We ran harmonic transition-state theory on r²SCAN+rVV10//rev-vdW-DF2 on RhCl(PF3)* → Rh(PF3)* + Cl* on Rh(100) (remark: the same calculation in rev-vdW-DF2 missed its lab check on barriers) and found that its log10 of the forward rate constant in s⁻¹ at 200 °C is 11.7, its log10 of the forward rate constant in s⁻¹ at 300 °C is 11.8 and its log10 of the forward rate constant in s⁻¹ at 400 °C is 11.9.